Simulation summary

We ran DFT-LDA on Ga₃PAsSb (Imm2) and found that its me* is 0.04 m_e.
When AlGa₅N₆ (P31m) is calculated with GGA-PBE, the me* is 0.19 m_e.